When interstitial oxygen in amorphous indium gallium oxide (In:Ga = 3:1) (mean over sites) is calculated with HSE06 (relaxed in HSE06) (remark: a learned potential made the glass; not checked against measurements, and a related check on crystals missed), the effective two-electron correlation energy (U_eff) is -0.94 eV.